Simulation summary

InAs2AlN4 (P-4m2); PBE; density of states within about 0.2 eV of the Fermi level 0.291 states/eV per atom
hcp Zn (P6$_{3}$/mmc); r2SCAN; density of states within about 0.2 eV of the Fermi level 0.239 states/eV per atom; mean Fermi velocity 11.17 10⁵ m/s
PdCo$_{3}$Si$_{4}$ (R3); r2SCAN+rVV10; density of states within about 0.2 eV of the Fermi level 0.406 states/eV per atom
ZrTiSn2Te8, sheet; LDA; density of states within about 0.2 eV of the Fermi level 0.485 states/eV per atom
CuS (P42/mmc); PBEsol; density of states within about 0.2 eV of the Fermi level 0.373 states/eV per atom; mean Fermi velocity 6.523 10⁵ m/s
PdTiSi$_{2}$ (P2$_{1}$/m), P = 6 GPa; PBE; density of states within about 0.2 eV of the Fermi level 0.322 states/eV per atom
Ag3Se2 (P-421m); PBE+SOC; density of states within about 0.2 eV of the Fermi level 0.868 states/eV per atom
SiSn (Fm-3m); PBE; density of states within about 0.2 eV of the Fermi level 0.548 states/eV per atom; mean Fermi velocity 12.76 10⁵ m/s; energy relative to the Cm structure 232.1 meV/atom
MoNb (R$\bar{3}$m); LAK; density of states within about 0.2 eV of the Fermi level 0.901 states/eV per atom; mean Fermi velocity 5.885 10⁵ m/s; energy relative to the Cmm2 structure 319.9 meV/atom
HfZr2CN2 (Imm2), +1.8% shear strain between [010] and [100]; revPBE; density of states within about 0.2 eV of the Fermi level 0.276 states/eV per atom
TiTaGe2Si2 (F222), -2.25% uniaxial strain along [100], other dimensions held; r2SCAN+rVV10; density of states within about 0.2 eV of the Fermi level 0.256 states/eV per atom
ordered Hf$_{0.25}$Zr$_{0.75}$N (C2/m), uniaxial ε_[010] = +2.4%, ε$_{⊥}$ = 0; PBEsol; density of states within about 0.2 eV of the Fermi level 0.318 states/eV per atom; energy relative to the unstrained cell 9.446 meV/atom; uniaxial stress, positive in tension 10.75 GPa